{"compound": "Ba2PbTiO6", "space_group": "Pmc2_1", "method": "r2SCAN", "G [GPa]": 62, "elastic modulus (E) [GPa]": 157}
{"compound": "HgZnTe2", "space_group": "Ibam", "method": "r2SCAN+rVV10", "G [GPa]": 15, "elastic modulus (E) [GPa]": 37}
{"compound": "Ca4SbBr5", "space_group": "C2/m", "method": "r2SCAN+rVV10", "G [GPa]": 13, "elastic modulus (E) [GPa]": 34}
{"compound": "monoclinic WO2", "space_group": "P21/c", "method": "r2SCAN+U", "G [GPa]": 104, "elastic modulus (E) [GPa]": 273}
{"compound": "BaTiO(BO3)F", "space_group": "P6_3", "method": "r2SCAN", "G [GPa]": 35, "elastic modulus (E) [GPa]": 90}
{"compound": "ordered CdGa0.5Al0.5SbTe", "space_group": "Pm", "method": "r2SCAN+rVV10", "G [GPa]": 21, "elastic modulus (E) [GPa]": 56}
{"compound": "Nb2ON2F", "space_group": "Cmmm", "method": "r2SCAN", "G [GPa]": 136, "elastic modulus (E) [GPa]": 347}
{"compound": "Nb2ReRu", "space_group": "Fm-3m", "method": "r2SCAN", "G [GPa]": 107, "elastic modulus (E) [GPa]": 282}
{"compound": "CdGeTeSe", "space_group": "P3m1", "method": "r2SCAN+rVV10", "G [GPa]": 17, "elastic modulus (E) [GPa]": 46}
{"compound": "ThSe (thorium monoselenide)", "space_group": "Fm-3m", "method": "PBEsol", "G [GPa]": 30, "elastic modulus (E) [GPa]": 84}
{"compound": "PaMnC2", "space_group": "P4/nmm", "method": "PBEsol", "G [GPa]": 125.3, "elastic modulus (E) [GPa]": 322}
{"compound": "Sc4SbTe3", "space_group": "Pm-3m", "method": "r2SCAN", "G [GPa]": 36, "elastic modulus (E) [GPa]": 93}
{"compound": "KTaS2", "space_group": "P6_3/mmc", "method": "r2SCAN", "G [GPa]": 51, "elastic modulus (E) [GPa]": 128}
{"compound": "Au2Zn3", "space_group": "P-3m1", "method": "r2SCAN+rVV10", "G [GPa]": 23, "elastic modulus (E) [GPa]": 66}
{"compound": "Sc7B10S2", "space_group": "P-6m2", "method": "r2SCAN", "G [GPa]": 162, "elastic modulus (E) [GPa]": 370}
{"compound": "Cs(OF2)(PF6)", "space_group": "P2_1/c", "method": "r2SCAN+rVV10", "G [GPa]": 4, "elastic modulus (E) [GPa]": 12}